Computed values

Formula & System & Functional & Remark & Result \\
\hline
(110) face of bare tungsten & ordered monolayer of the thiol C4H10S (R-SH → RS* + ½ H2, R = butyl), coverage 3.54 molecules nm⁻², 1 per surface cell & optB88-vdW on rev-vdW-DF2 geometries & not checked against measurements; noisy by about 0.05 eV & work function of the uncoated surface 5.05 eV \\
interstitial O$_{2}$ in a-InGaZnO$_{4}$ (cooling rate 270 K/ps) & site bordering a void, geometry at charge 0: spin-triplet O$_{2}$, both O atoms without metal bonds & HSE & a learned potential made the glass; not checked against measurements, and a related check on crystals missed; one site in one model; includes a lasting rearrangement of the glass & effective correlation energy U -0.18 eV \\
clean (0001) surface of ruthenium & surface Ru atom (bonded to 9 Ru, and to N of the adsorbate; 0.1 Å above the adsorbate-free surface's top heavy atom) beside intact adsorbed MeNH2, surface concentration Γ = 0.99 nm⁻² & PBEsol ΔSCF on r2SCAN+rVV10 geometries & its lab check passed, but had no case like this & core-level Ru 3d5/2 binding energy (from the Fermi level, calibrated to one measured line) 279.87 eV; core-level Ru 3d5/2 binding-energy shift (relative to the substrate's own line) -0.12 eV \\
the reaction CH3CH2C* → CH3CHC* + H* on Rh(111) & - & r2SCAN+rVV10//rev-vdW-DF2 & not checked against measurements; the slab's lower magnetic state isn't used & reaction energy (each species adsorbed separately) 0.01 eV \\
reaction cyclo[CH(SiCl2)CHCHCHCH]* → cyclo[CH(SiCl)CHCHCHCH]* + Cl* on Si-terminated ZrSi2(021) (axes c < a < b) & - & RPBE//rev-vdW-DF2 & - & activation barrier from the adsorbed reactant 0.51 eV \\
gas-phase ion-pair formation e⁻ + In(NHMe)3 → In(NHMe)2⁻ + NHMe⁺ (rearranged) + e⁻ & - & PBE0-D3(BJ)//ωB97X-D3(BJ) & not checked against measurements & thermochemical threshold energy at 0 K 6.80 eV \\
originally adsorbate-free Ge(100) with buckled dimer rows in p(2×2) order, with 6.3 HF nm⁻² added by adsorption & 1.28 nm² supercell & r2SCAN+rVV10 & a rebuilt layer, which a real surface needn't reach & mean Bader charge (added F bonded to 1 Ge) -0.74 e; mean F-Ge bond length (added F bonded to 1 Ge) 1.767 Å \\
amorphous indium gallium zinc oxide with an atomic ratio of In:Ga:Zn = 2:1:2 & O atom (bonded to 2 In and 1 Zn; 3.01 Å from the defect) at an O vacancy holding one H (charge +1; as H on metal; the missing O was bonded to 3 In and 1 Zn; nearest metals Zn at 1.8 Å, In at 2.2 Å, In at 2.4 Å, In at 2.6 Å and In at 3.2 Å) & HSE06 on r2SCAN geometries & such values missed their lab check; a learned potential made the glass & quadrupole coupling C_Q of ¹⁷O 4.33 MHz \\